Calculated properties

r²SCAN run on Mg2InSbN4 (Pmn21) finished: strongest Raman line = 685 cm-1, strongest Raman line percent of area = 31, strongest Raman line efficiency = 400 ×10⁻⁹ per cm per sr, total Raman efficiency = 1300 ×10⁻⁹ per cm per sr, mean electronic permittivity = 5.46
r²SCAN run on AlB2-type manganese diboride, 300 K (remark: metallic, and in good metals electrons carry most of the heat; the lattice part leaves out scattering by electrons, so may be too high) finished: electronic thermal conductivity by Wiedemann Franz at 300 K (PBEsol) = 27 W/(m K), lattice thermal conductivity (a) = 90 W/(m K), lattice thermal conductivity (b) = 90 W/(m K), lattice thermal conductivity (c) = 61 W/(m K); vs lab value: thermal conductivity 10.2 W/(m K)